Simulation summary

r2SCAN meta-GGA predicts that Pd interstitial in a-Zr41Si11N48 (relaxed from the largest voids, site-averaged) (remark: a learned potential made the glass) has a Bader charge of Pd at rest of -0.80 e, a Bader volume of Pd at rest of 21.7 Å^3, a local magnetic moment of Pd in the relaxed position of 0 μB and a distance from Pd to its nearest neighbor at rest of 2.31 angstrom.

r2SCAN meta-GGA gives Pd migration by the vacancy mechanism in TiSi2 in Cmcm (on Ti's site, paired with a vacancy of Ti, axes a < c < b) a q_Bader(Pd) at the transition state of -1.02 e, a Pd magnetic moment at the saddle point of 0 μB, a relaxation volume at the saddle point of 8.1 Å^3, a nearest palladium-silicon distance at the transition state of 2.32 angstrom and a nearest palladium-titanium distance at the transition state of 2.95 angstrom.

r2SCAN meta-GGA gives migration of the Pd interstitial in tetragonal MoSi2 in #139 a Bader charge on Pd in the most stable configuration of -2.40 e, a μ(Pd) in the lowest-energy state of 0 μB, a ΔV_rel (ground state) of 25.5 Å^3, a minimum Pd-Si distance in the ground state of 2.17 angstrom and a minimum Pd-Mo distance in the ground state of 2.66 angstrom.

r2SCAN meta-GGA gives Pd on Hf's site in HfN in Fm-3m a Bader charge on Pd of 0.02 e, a magnetic moment on the Pd atom of 0 μB, a relaxation volume of 3.7 Å^3, a nearest Pd–N separation of 2.13 angstrom and a nearest Pd–Hf separation of 2.67 angstrom.

r2SCAN meta-GGA predicts that Pd interstitial in a-W64B20N16 (relaxed from the largest voids, site-averaged) (remark: a learned potential made the glass) has a Bader charge of Pd at rest of -0.57 e, a Bader volume of Pd at rest of 15.9 Å^3, a local magnetic moment of Pd in the relaxed position of 0 μB and a distance from Pd to its nearest neighbor at rest of 2.21 angstrom.

r2SCAN meta-GGA predicts that a Pd atom occupying a W lattice site (Pd_W) in cubic WN in #221 has a Bader charge on Pd of 0.37 e, a magnetic moment on the Pd atom of 0.21 μB, a relaxation volume of 0.8 Å^3 and a nearest Pd–N separation of 2.11 angstrom.

r2SCAN meta-GGA gives migration of the Pd interstitial in tetragonal TiTaN2 in #141 (ordered phase of the alloy) a Bader charge on Pd in the most stable configuration of -0.06 e, a μ(Pd) in the lowest-energy state of 0 μB, a ΔV_rel (ground state) of 25.0 Å^3, a minimum Pd-N distance in the ground state of 1.98 angstrom and a minimum Pd-Ti distance in the ground state of 2.22 angstrom.

r2SCAN meta-GGA gives Pd on Ru's site in RuTi in Pm-3m a Bader charge on Pd of -1.34 e, a magnetic moment on the Pd atom of 0 μB, a relaxation volume of 1.5 Å^3, a nearest Pd–Ti separation of 2.70 angstrom and a nearest Pd–Ru separation of 3.06 angstrom.

r2SCAN meta-GGA gives palladium in place of an tantalum atom in amorphous Cu50Ta50 (averaged over the different sites) (remark: a learned potential made the glass) a Bader charge of Pd of -0.96 e, a V_Bader(Pd) of 18.2 Å^3, a local magnetic moment of Pd of 0 μB and a distance from Pd to its nearest neighbor of 2.54 angstrom.